Calculated properties

We ran r2SCAN-D4//ωB97X-D3(BJ) on the gas-phase dissociative ionization e⁻ + AlMe2(GeH3) → AlMe2⁺ + GeH3 + 2 e⁻ (remark: not checked against measurements) and found that its thermochemical onset at 0 K is 9.09 eV.
We ran scalar-relativistic PBE0 on the potassium–zinc neutral-atom pair in isolation (lowest electronic state found, head-on collision, vs. center-of-mass energy) (remark: not checked against measurements) and found that its closest-approach distance at 1000 eV is 0.513 Å and its closest-approach distance at 3000 eV is 0.3425 Å.
We ran harmonic transition-state theory on rev-vdW-DF2 on the reaction Al(hfac)(CH3)2* → Al(CH3)2* + hfac* on Al-terminated θ-CuAl2(001) (hfac: hexafluoroacetylacetonate) (remark: this method missed its lab check on barriers) and found that its log10 of the forward rate coefficient in s⁻¹ at 200 °C is 5.2, its log10 of the forward rate coefficient in s⁻¹ at 300 °C is 6.6, its log10 of the forward rate coefficient in s⁻¹ at 400 °C is 7.5 and its log10 γ at 300 °C, γ = reaction probability per gas-surface collision is 0.0.
When the reaction BH2* → BH* + H* (decomposition of an adsorbed fragment; the group's H moves to a surface Ge atom that is two bonds from its site, and its B atom bonds to a surface Ge atom that is bonded to its site) at the two atoms of one dimer (Ge-BH2 and Ge-H) on otherwise clean Ge(001)-2×1 with an in-plane strain of −3.0% (A = 2.41 nm² per surface cell) is calculated with r2SCAN+rVV10 (remark: the surface rearranged as it relaxed), the ZPE correction to the barrier is -0.11 eV and the zero-point energy correction to the reaction energy is -0.05 eV.
When MgCu4In (F-43m) (r2SCAN structure) is calculated with PBEsol + Boltzmann transport with a constant relaxation time (remark: the same calculation in r2SCAN missed its lab check on Hall coefficients for a constant mean free path; the mean Hall coefficient's sign depends on the scattering that is assumed), the normal Hall coefficient at 295 K (low field, negative for n-type conduction) is -0.436 ×10⁻¹⁰ m³/C.
When the etch step H2O2(g) → H2O (near the surface, with no covalent bond to it) + O (on a further Si and a further Si), with the surface's Si-Si parted (the first reaction of H2O2 near the Si-Ge back bond of (*Ge)2(*SiH)SiH; Ge in place of two of the site's Si neighbours) on Si(100)-(2×1), with one H on each dimer atom (1.18 nm² cell) is calculated with RPBE//r2SCAN+rVV10 (remark: not checked against measurements), the binding energy of the reactant on the surface before reaction (negative if bound) is 0.13 eV and the reaction energy ΔE_r from the isolated reactants to the product is -3.98 eV.
We ran rev-vdW-DF2//PBE0-D3(BJ) on the gas-phase reaction Al(Me-amd)I2 → Al(CH3NC(CH3)NCH2)I2 + H (Me-amd: N,N'-dimethylacetamidinate) (remark: not checked against measurements) and found that its ΔH_rxn at 298 K is 356.5 kJ mol⁻¹.
We ran r²SCAN on an O atom (bonded to 2 In and 1 Ga; 3.38 Å from the defect) at an O vacancy holding one H (charge -1; as H on metal; the missing O was bonded to 3 In; nearest metals In at 1.6 Å, In at 2.1 Å, Ga at 3.1 Å, In at 3.5 Å and In at 3.6 Å) in amorphous In-Ga oxide (In:Ga = 1:1) (remark: not checked against measurements; a learned potential made the glass; it may ionize in a larger cell; metals trap two of the electrons, and in HSE06 such forms are almost never as stable as charge +1; without the cell's charged background, about 0.2 eV higher per unit of positive charge; with the core hole its sign may differ) and found that its O 1s XPS binding energy shift (initial-state approximation) referenced to the mean of all O sites in the defect-free film is -0.41 eV and its initial-state oxygen 1s core-electron binding energy minus that of the same atom without the defect is 0.01 eV.